Computed values

formula & symmetry & case & method & result \\
\hline
Ag8Al3 & No. 12 & Va_Al (q = 0) defect (next to 12 Ag), cell size N_atoms = 33 & MS1 & density of states within about 0.4 eV of the Fermi level 0.279 states/eV per atom \\
CuIrIn4 & P4/mmm & - & r2SCAN+D3(BJ)-ATM+SOC & density of states within about 0.4 eV of the Fermi level 0.404 states/eV per atom \\
CoAlSi & F-43m & Ga substituting for Co, 1 in 8 & HSE12 & density of states within about 0.4 eV of the Fermi level 0.361 states/eV per atom \\
GeSiCSn & Pmc21 & P substituting for Si, 1 in 8 & optB88-vdW & density of states within about 0.4 eV of the Fermi level 0.127 states/eV per atom \\
L10 AuCu & - & Pt_Au defect, 1/16 substitution & LDA & density of states within about 0.4 eV of the Fermi level 0.278 states/eV per atom \\
Ta3NbSe3S3 & Pm & - & BEEF-vdW & density of states within about 0.4 eV of the Fermi level 0.433 states/eV per atom; energy of mixing from Nb4Se3S3 and Ta4Se3S3 in the Pm structure -5.183 meV/atom \\
Nb9Mo7 & No. 221 & Hf_Nb defect (next to 7 Mo and 1 Nb), 1/18 substitution & r2SCAN & density of states within about 0.4 eV of the Fermi level 0.828 states/eV per atom \\
Co3NiAs3S5 & R3 & neutral As vacancy, 24-atom cell & PBEsol & density of states within about 0.4 eV of the Fermi level 0.465 states/eV per atom; spin polarisation near the Fermi level 2.38 %; net spin moment of the cell 0.527 μB; largest spin moment on one atom 0.340 μB \\